With DFT-r2SCAN, we obtain for a (1 0 1) slab of MnSn2 (manganese distannide) (I4/mcm) (film 6.2 angstroms in thickness) a net spin moment of 1.00 Bohr magnetons per atom.
Calculations on the (10-10) surface of AgTiGe (P-62m) (5.8 Å film) with DFT-PBE yield a net spin moment of 0.07 Bohr magnetons per atom.
With DFT-r2SCAN, we obtain for LiFe6Ge4 (10-11) (R-3m) (film 8.4 angstroms in thickness) (remark: not the ground state) a net spin moment of 1.21 Bohr magnetons per atom.
Calculations on a (0001) film of Pt2Ni (about 13 Å thick ({111} on the underlying cubic axes)) with DFT-PBEsol yield a net spin moment of 0.50 Bohr magnetons per atom.
With DFT-PBE, we obtain for CrSi (chromium monosilicide) (P2_13) a net spin moment of 0.21 Bohr magnetons per atom.
Calculations on a freestanding sheet of NiPS3 (nickel phosphorus trisulfide) (C2/m) (1-layer slab) with DFT (LDA) (remark: not the ground state) yield a net spin moment of 0.30 Bohr magnetons per atom.
With DFT-PBEsol, we obtain for KCrAs2S7 (C2) a net spin moment of 0.27 Bohr magnetons per atom.
With optB88-vdW, we obtain for B1 manganese(II) oxide (0 0 1) (film 8.7 angstroms in thickness) (remark: not the ground state) a net spin moment of 2.42 Bohr magnetons per atom.
With DFT (LDA), we obtain for W6CoIr (Pm-3) a net spin moment of 0.11 Bohr magnetons per atom.
Calculations on the (001) surface of CoCu2 (I4/mmm) (22.5 Å film) with DFT-PBE yield a net spin moment of 0.54 Bohr magnetons per atom.
With DFT-PBEsol, we obtain for the (110) surface of B2 CoFe (Pm-3m) (7.9 Å film) a net spin moment of 2.23 Bohr magnetons per atom.
Calculations on D019 WCo3 (0001) (film 8.2 angstroms in thickness) with AM05 yield a net spin moment of 0.33 Bohr magnetons per atom.
With DFT-PBE, we obtain for Fe2Si (diiron silicide) (P-3m1) a net spin moment of 0.67 Bohr magnetons per atom.
Calculations on beta-cobalt (1 1 0) (film 6.1 angstroms in thickness) with DFT-PBEsol yield a net spin moment of 1.71 Bohr magnetons per atom.
With r2SCAN+rVV10, we obtain for TiVO4 (1 0 0) (P-42_1m) (film 9.1 angstroms in thickness) a net spin moment of 0.17 Bohr magnetons per atom.
With DFT-PBE, we obtain for TiNbO4 (1 0 0) (I-4m2) (film 7.8 angstroms in thickness) a net spin moment of 0.00 Bohr magnetons per atom.